Mg10Mn3O16 [C2/m] was studied in r²SCAN+U, where its mass density equals 3.85 g cm⁻³ and its E_hull (compound itself excluded from the hull) equals 71 meV per atom.
Ba2TiO4 [Pnma] was studied in r2SCAN meta-GGA, where its net magnetic moment μ equals 0.00 μB/atom.
Within DFT (PBEsol), ThCr2Si2-type SrCo2Si2 is found to have a mean atomic volume of 15.9 Å^3/atom.
The (10-11) face of ScHfN2 [P-3m1] was studied in r2SCAN meta-GGA, where its work function φ equals 3.75 eV.
Within SCAN, TlBa2F7 [R-3] is found to have a mass density of 6.05 g cm⁻³.
Sr2MnSn2O8 [C2/m] was studied in r²SCAN+U, where its calculated smallest direct band-gap energy E_g,dir equals 3.00 eV.
Ni15InAlSi7O32 [Cm] was studied in r²SCAN+U, where its mean atomic volume equals 9.6 Å^3/atom.
Ni24Ru3OsZn4 [Cmmm] was studied in r2SCAN meta-GGA (remark: the magnetic order is undecided), where its largest atomic magnetic moment equals 0.62 Bohr magnetons, its saturation magnetic polarisation J_s equals 0.25 T, its magnitude of the spin polarization at the Fermi level equals 20 % and its min(E_non-FM) − E_FM equals 4 meV per magnetic atom.
Within HSE06 hybrid DFT, Pr10Ge6O27 [P1] (remark: 4f levels left out) is found to have a calculated smallest direct band-gap energy E_g,dir of 5.18 eV.
Within r2SCAN meta-GGA, Mg4ThN4 [P2/c] is found to have a mass density of 4.90 g cm⁻³ and an energy of cohesion of 4.44 eV/atom.
Within r2SCAN meta-GGA, the (111) face of L12 Ni3Pd is found to have a work function φ of 4.73 eV.
BaCa3Cu4N4 [P-42m] was studied in r2SCAN meta-GGA, where its shear modulus G equals 43 GPa and its Young modulus equals 112 GPa.